Relaxed structures from a DFT study of CHNC(CH3)NCH adsorbed on Al/Ru-terminated RuAl(110)

They can include metastable forms and reference structures, such as a clean host or a free molecule. Learned potentials proposed many of the starting structures, and made any amorphous part.

A slab (Al32C4H5N2Ru32), relaxed in rev-vdW-DF2 with the first 32 atoms held:
75
Lattice="10.3674 0 0 -3.4558 9.7744 0 0 0 25" pbc="T T F"
Ru 0.864 1.222 6
Al 3.456 1.222 6
Ru 6.048 1.222 6
Al 8.639 1.222 6
Al 0 3.665 6
Ru 2.592 3.665 6
Al 5.184 3.665 6
Ru 7.776 3.665 6
Ru -0.864 6.109 6
Al 1.728 6.109 6
Ru 4.32 6.109 6
Al 6.912 6.109 6
Al -1.728 8.553 6
Ru 0.864 8.553 6
Al 3.456 8.553 6
Ru 6.048 8.553 6
Al 0 0 8.116
Ru 2.592 0 8.116
Al 5.184 0 8.116
Ru 7.776 0 8.116
Ru -0.864 2.444 8.116
Al 1.728 2.444 8.116
Ru 4.32 2.444 8.116
Al 6.912 2.444 8.116
Al -1.728 4.887 8.116
Ru 0.864 4.887 8.116
Al 3.456 4.887 8.116
Ru 6.048 4.887 8.116
Ru -2.592 7.331 8.116
Al 0 7.331 8.116
Ru 2.592 7.331 8.116
Al 5.184 7.331 8.116
Ru 0.863 1.222 10.214
Al 3.443 1.213 10.194
Ru 6.038 1.22 10.229
Al 8.651 1.233 10.181
Ru 2.578 3.646 10.177
Al -0.016 3.655 10.222
Ru 7.764 3.664 10.208
Ru -0.86 6.112 10.199
Al 1.715 6.114 10.191
Ru 4.329 6.118 10.233
Al 6.934 6.094 10.215
Al -1.712 8.566 10.215
Ru 0.882 8.555 10.217
Ru 6.05 8.556 10.214
Al 5.179 3.66 10.262
Al 3.466 8.562 10.266
Al 3.332 4.895 12.183
Ru 2.598 0.068 12.316
Al 5.128 0.066 12.316
Al 6.927 2.411 12.291
Ru 9.474 2.375 12.317
Al 8.633 4.845 12.329
Ru 0.829 4.913 12.287
Ru -2.492 7.319 12.292
Al 5.376 7.291 12.277
Al 0.039 7.38 12.333
Al -3.443 9.742 12.342
Al 1.689 2.481 12.354
Ru 6.071 4.793 12.43
Ru 2.586 7.415 12.407
Ru 7.742 0.028 12.451
Ru 4.276 2.517 12.482
N 4.26 7.238 13.843
C 3.614 8.487 13.892
C 5.043 3.715 13.973
N 4.84 5.083 14.043
C 4.107 6.059 14.561
H 3.108 8.769 14.828
H 5.515 3.246 14.852
H 2.381 6.569 15.715
C 3.262 5.915 15.779
H 2.927 4.874 15.882
H 3.838 6.186 16.679

A slab (Al32C4H5N2Ru32), relaxed in rev-vdW-DF2 with the first 32 atoms held:
75
Lattice="10.3674 0 0 -3.4558 9.7744 0 0 0 25" pbc="T T F"
Ru 0.864 1.222 6
Al 3.456 1.222 6
Ru 6.048 1.222 6
Al 8.639 1.222 6
Al 0 3.665 6
Ru 2.592 3.665 6
Al 5.184 3.665 6
Ru 7.776 3.665 6
Ru -0.864 6.109 6
Al 1.728 6.109 6
Ru 4.32 6.109 6
Al 6.912 6.109 6
Al -1.728 8.553 6
Ru 0.864 8.553 6
Al 3.456 8.553 6
Ru 6.048 8.553 6
Al 0 0 8.116
Ru 2.592 0 8.116
Al 5.184 0 8.116
Ru 7.776 0 8.116
Ru -0.864 2.444 8.116
Al 1.728 2.444 8.116
Ru 4.32 2.444 8.116
Al 6.912 2.444 8.116
Al -1.728 4.887 8.116
Ru 0.864 4.887 8.116
Al 3.456 4.887 8.116
Ru 6.048 4.887 8.116
Ru -2.592 7.331 8.116
Al 0 7.331 8.116
Ru 2.592 7.331 8.116
Al 5.184 7.331 8.116
Ru 0.863 1.213 10.216
Al 3.445 1.218 10.201
Al 8.65 1.221 10.243
Al -0.005 3.655 10.216
Ru 2.588 3.662 10.216
Al 5.169 3.668 10.25
Ru 7.761 3.678 10.23
Ru -0.847 6.098 10.204
Al 1.732 6.113 10.216
Ru 4.333 6.106 10.216
Al 6.935 6.138 10.167
Al -1.719 8.537 10.224
Al 3.445 8.539 10.183
Ru 0.863 8.55 10.191
Ru 6.039 8.557 10.205
Ru 6.052 1.23 10.253
Ru 2.645 0.002 12.302
Al 5.192 0.004 12.302
Al 6.942 2.467 12.263
Al -1.707 4.849 12.329
Ru 0.848 4.878 12.3
Al 3.365 4.946 12.297
Ru 7.768 7.245 12.306
Al 0.014 7.327 12.339
Ru 2.623 7.384 12.299
Al -3.36 9.684 12.286
Ru 7.824 0 12.423
Al 1.714 2.422 12.357
Ru 9.49 2.391 12.431
Ru 4.254 2.53 12.408
Ru 5.951 4.987 12.38
Al 5.194 7.369 12.358
C 8.35 1.358 13.814
C 5.143 3.778 13.829
N 6.102 2.775 13.974
H 9.541 1.702 14.088
H 4.638 4.133 14.741
N 7.663 1.437 14.965
C 6.545 2.121 15.095
H 4.749 1.87 16.23
C 5.798 2.173 16.383
H 5.788 3.196 16.791
H 6.269 1.507 17.113

A slab (Al32C4H5N2Ru32), relaxed in rev-vdW-DF2 with the first 32 atoms held:
75
Lattice="10.3674 0 0 -3.4558 9.7744 0 0 0 25" pbc="T T F"
Ru 0.864 1.222 6
Al 3.456 1.222 6
Ru 6.048 1.222 6
Al 8.639 1.222 6
Al 0 3.665 6
Ru 2.592 3.665 6
Al 5.184 3.665 6
Ru 7.776 3.665 6
Ru -0.864 6.109 6
Al 1.728 6.109 6
Ru 4.32 6.109 6
Al 6.912 6.109 6
Al -1.728 8.553 6
Ru 0.864 8.553 6
Al 3.456 8.553 6
Ru 6.048 8.553 6
Al 0 0 8.116
Ru 2.592 0 8.116
Al 5.184 0 8.116
Ru 7.776 0 8.116
Ru -0.864 2.444 8.116
Al 1.728 2.444 8.116
Ru 4.32 2.444 8.116
Al 6.912 2.444 8.116
Al -1.728 4.887 8.116
Ru 0.864 4.887 8.116
Al 3.456 4.887 8.116
Ru 6.048 4.887 8.116
Ru -2.592 7.331 8.116
Al 0 7.331 8.116
Ru 2.592 7.331 8.116
Al 5.184 7.331 8.116
Ru 0.857 1.232 10.204
Al 3.439 1.211 10.167
Ru 6.032 1.208 10.242
Al 8.654 1.209 10.193
Al 0.01 3.686 10.219
Ru 2.603 3.667 10.21
Al 5.191 3.671 10.234
Ru 7.789 3.676 10.186
Ru -0.874 6.125 10.217
Al 1.709 6.104 10.176
Ru 4.318 6.103 10.23
Al 6.911 6.098 10.236
Ru 6.046 8.546 10.217
Al -1.732 8.556 10.213
Ru 0.876 8.558 10.222
Al 3.465 8.549 10.259
Al 7.027 2.404 12.2
Ru 2.549 0.09 12.281
Ru -0.829 2.427 12.282
Al 3.425 4.926 12.307
Ru 0.879 4.977 12.303
Al 5.263 7.243 12.316
Ru -2.558 7.324 12.316
Al 6.903 9.751 12.34
Al 5.071 0.042 12.352
Al 1.701 2.534 12.36
Ru 4.277 2.464 12.367
Ru 6.055 4.775 12.421
Al -1.711 4.874 12.356
Ru 2.611 7.347 12.411
Al -0.002 7.404 12.356
Ru 4.36 9.696 12.407
C 5.587 3.023 13.794
N 6.219 0.132 13.937
C 3.29 8.602 13.876
H 5.556 4.17 14.141
N 6.09 2.327 14.847
H 3.77 8.213 14.787
C 6.375 1.052 14.974
H 7.907 0.161 16.189
C 6.883 0.558 16.292
H 2.795 9.516 16.677
H 6.894 1.384 17.009

A slab (Al32C4H5N2Ru32), relaxed in rev-vdW-DF2 with the first 32 atoms held:
75
Lattice="10.3674 0 0 -3.4558 9.7744 0 0 0 25" pbc="T T F"
Ru 0.864 1.222 6
Al 3.456 1.222 6
Ru 6.048 1.222 6
Al 8.639 1.222 6
Al 0 3.665 6
Ru 2.592 3.665 6
Al 5.184 3.665 6
Ru 7.776 3.665 6
Ru -0.864 6.109 6
Al 1.728 6.109 6
Ru 4.32 6.109 6
Al 6.912 6.109 6
Al -1.728 8.553 6
Ru 0.864 8.553 6
Al 3.456 8.553 6
Ru 6.048 8.553 6
Al 0 0 8.116
Ru 2.592 0 8.116
Al 5.184 0 8.116
Ru 7.776 0 8.116
Ru -0.864 2.444 8.116
Al 1.728 2.444 8.116
Ru 4.32 2.444 8.116
Al 6.912 2.444 8.116
Al -1.728 4.887 8.116
Ru 0.864 4.887 8.116
Al 3.456 4.887 8.116
Ru 6.048 4.887 8.116
Ru -2.592 7.331 8.116
Al 0 7.331 8.116
Ru 2.592 7.331 8.116
Al 5.184 7.331 8.116
Al 1.752 6.137 10.147
Al 3.465 1.215 10.226
Ru 6.053 1.222 10.193
Al 8.642 1.218 10.213
Al 5.18 3.665 10.209
Ru 7.779 3.658 10.207
Ru -0.86 6.098 10.201
Ru 4.325 6.101 10.208
Al 6.906 6.105 10.211
Al -1.733 8.547 10.215
Al 3.456 8.548 10.224
Ru 6.042 8.541 10.19
Ru 0.856 8.557 10.214
Ru 0.883 1.238 10.261
Al -0.006 3.656 10.251
Ru 2.569 3.665 10.253
Ru 7.774 0 12.305
Ru 4.372 2.439 12.29
Al 6.933 2.438 12.324
Al 3.462 4.866 12.347
Ru 6.026 4.882 12.309
Al 8.57 4.924 12.278
Al -0.045 7.347 12.295
Ru 2.538 7.266 12.299
Al 5.145 7.333 12.342
Ru 7.741 7.327 12.293
Al 1.747 9.752 12.3
Al 6.869 9.764 12.279
Al 1.828 2.407 12.434
Ru -0.886 2.524 12.423
Ru 0.829 4.981 12.358
Ru -0.911 9.754 12.486
C 0 3.867 13.821
N 0.678 2.655 14.019
C 2.136 0.314 14.347
H -0.552 4.264 14.685
H -0.428 9.621 14.829
C 0.447 1.785 15.068
N 1.25 0.751 15.216
H 8.813 2.365 15.619
C -0.613 2.05 16.089
H 9.589 1.138 16.672
H -0.292 2.847 16.781

A slab (Al32C4H5N2Ru32), relaxed in rev-vdW-DF2 with the first 32 atoms held:
75
Lattice="10.3674 0 0 -3.4558 9.7744 0 0 0 25" pbc="T T F"
Ru 0.864 1.222 6
Al 3.456 1.222 6
Ru 6.048 1.222 6
Al 8.639 1.222 6
Al 0 3.665 6
Ru 2.592 3.665 6
Al 5.184 3.665 6
Ru 7.776 3.665 6
Ru -0.864 6.109 6
Al 1.728 6.109 6
Ru 4.32 6.109 6
Al 6.912 6.109 6
Al -1.728 8.553 6
Ru 0.864 8.553 6
Al 3.456 8.553 6
Ru 6.048 8.553 6
Al 0 0 8.116
Ru 2.592 0 8.116
Al 5.184 0 8.116
Ru 7.776 0 8.116
Ru -0.864 2.444 8.116
Al 1.728 2.444 8.116
Ru 4.32 2.444 8.116
Al 6.912 2.444 8.116
Al -1.728 4.887 8.116
Ru 0.864 4.887 8.116
Al 3.456 4.887 8.116
Ru 6.048 4.887 8.116
Ru -2.592 7.331 8.116
Al 0 7.331 8.116
Ru 2.592 7.331 8.116
Al 5.184 7.331 8.116
Ru 0.863 1.223 10.21
Al 3.441 1.2 10.184
Ru 6.047 1.221 10.226
Al 8.647 1.236 10.212
Al 5.166 3.639 10.203
Al -0.011 3.657 10.21
Ru 2.592 3.663 10.23
Ru 7.742 3.685 10.217
Ru -0.86 6.111 10.225
Al 1.737 6.118 10.211
Ru 4.344 6.087 10.215
Al 6.928 6.136 10.235
Al 3.449 8.542 10.209
Al -1.716 8.572 10.186
Ru 0.864 8.551 10.208
Ru 6.048 8.561 10.226
Ru 2.615 0.029 12.349
Ru -0.861 2.442 12.312
Al 6.964 2.413 12.327
Al 1.691 2.469 12.327
Al -1.711 4.864 12.318
Ru 0.848 4.906 12.291
Al 3.404 4.933 12.337
Ru 2.584 7.341 12.309
Al 5.152 7.342 12.302
Al 1.75 9.762 12.334
Ru 4.33 9.768 12.292
Al 0.022 0.009 12.364
Ru 4.324 2.458 12.437
Ru 6.032 4.852 12.446
Al -0.007 7.357 12.36
Ru 7.756 7.309 12.453
H 3.205 1.429 13.399
C 4.958 3.714 13.765
C 7.215 6.695 14.23
N 6.417 5.617 14.313
N 5.024 3.978 15.071
H 7.525 7.19 15.168
C 5.811 5.005 15.376
C 6.003 5.478 16.776
H 5.644 6.513 16.89
H 7.069 5.469 17.054
H 5.447 4.83 17.46
